Simulation summary

At the PET-OMat-S (machine-learned potential) level, LaAuPdIn (R3m) (remark: without LO-TO splitting) shows a top optical phonon of 152 cm⁻¹.

According to PBEsol, ScRhSe (F$\bar{4}$3m) (remark: without LO-TO splitting) has a top optical phonon of 236 cm⁻¹.

At the PET-MAD-S 1.6 (machine-learned potential) level, Al$_{4}$NP$_{2}$Bi (P$\bar{4}$m2) (remark: without LO-TO splitting) shows a top optical phonon of 521 cm⁻¹.

According to PET-MAD-S 1.6 (machine-learned potential), ordered Mg$_{0.25}$Zn$_{0.75}$S (R3m) (with the lattice vectors of MgZn$_{3}$Se$_{4}$) (remark: without LO-TO splitting) has a top optical phonon of 325 cm⁻¹.

According to HSE06, Tl$_{2}$Na$_{2}$TiTe$_{4}$ (C222) (with the lattice vectors of Cs$_{2}$Na$_{2}$TiTe$_{4}$) (remark: without LO-TO splitting) has a top optical phonon of 292 cm⁻¹.

According to HSE06, Mn$_{2}$CrSn (F$\bar{4}$3m) (remark: without LO-TO splitting) has a top optical phonon of 196 cm⁻¹.

According to r2SCAN+D4, ordered AlP$_{0.4}$As$_{0.6}$ (I$\bar{4}$m2) (remark: without LO-TO splitting) has a top optical phonon of 455 cm⁻¹.

At the r2SCAN level, Ag$_{3}$NbS$_{2}$TeSe (Cm) (biaxial ε$_{∥}$ = -1%, (001) plane) (remark: without LO-TO splitting) shows a top optical phonon of 392 cm⁻¹.

According to PBEsol, ordered Sr$_{0.5}$Ca$_{0.5}$S (R$\bar{3}$m) (remark: without LO-TO splitting) has a top optical phonon of 255 cm⁻¹.

According to optB88-vdW, GaAlBi2 (I-42d) (remark: without LO-TO splitting) has a top optical phonon of 272 cm⁻¹.

According to MACE-MPA-0 (machine-learned potential), CdPtSn$_{2}$O$_{6}$ (Cmmm) (under uniaxial strain of -0.75% in the [001] direction) (remark: without LO-TO splitting) has a top optical phonon of 628 cm⁻¹.

At the PBEsol level, Ir$_{2}$AuZn$_{3}$ (Cmmm) (remark: without LO-TO splitting) shows a top optical phonon of 223 cm⁻¹.